Computed values

| crystal | space group | case | functional | calculated band gap [eV] | expt. |
|---|---|---|---|---|---|
| LiNaAl2Se4 | I-42m | on the lattice of LiAgAl2Se4 | DFT (LDA) | 1.9 | - |
| Sr2InBi5 | Cmmm | +2.25% shear strain between [100] and [010] | hybrid DFT (HSE06) | 0.0 | - |
| WC | P63/mmc | - | DFT (LDA) | 0.0 | WC (P-6m2): band gap = 0 eV (a metal, no gap) |
| F2OSb2Sr2Ti2 | I4/mmm | +1.5% equibiaxial strain in (001) | DFT-PBEsol | 0.0 | - |